r2SCAN predicts that an O atom (bonded to 1 In and 2 Ga at 1.81 to 2.27 Å) in non-crystalline InGaZnO4 formed by cooling at 270 kelvin per picosecond (defect-free, quenched sample 3) (remark: such values missed their lab check; a learned potential made the glass) has a nuclear quadrupole coupling constant C_Q of ¹⁷O of 4.63 MHz and an electric field gradient asymmetry parameter of 0.61.
r2SCAN gives an O atom (bonded to 1 In and 2 Ga; 2.70 Å from the defect) at interstitial H (charge -1; as H on metal; nearest metals In at 1.8 Å, Ga at 2.7 Å, Ga at 2.7 Å, Zn at 2.8 Å and Zn at 2.9 Å) in amorphous oxide with a metal composition of In:Ga:Zn = 1:3:2 (remark: such values missed their lab check; a learned potential made the glass; usually not the lowest form at this charge) a nuclear quadrupole coupling constant C_Q of ¹⁷O of 5.69 MHz and an electric field gradient asymmetry parameter of 0.05.
LAK on r2SCAN geometries predicts that an O atom (bonded to 1 In and 2 Ga at 1.83 to 2.22 Å) in amorphous oxide with a metal composition of In:Ga:Zn = 1:2:1 (defect-free, quenched sample 4) (remark: such values missed their lab check; a learned potential made the glass) has a nuclear quadrupole coupling constant C_Q of ¹⁷O of 5.00 MHz.